DFT results

## bare Ir(111), surface Ir atom (bonded to 9 Ir, and to C of the adsorbate; 0.1 Å above the adsorbate-free surface's top heavy atom) beside intact adsorbed CF3, coverage 0.98 per nm²
PBEsol ΔSCF on r²SCAN+rVV10 geometries results
remark: its lab check passed, but had no case like this
Ir 4f7/2 core-level binding energy relative to EF (calibrated against one experimental peak): 60.57 eV
Ir 4f7/2 BE shift from the substrate signal: -0.24 eV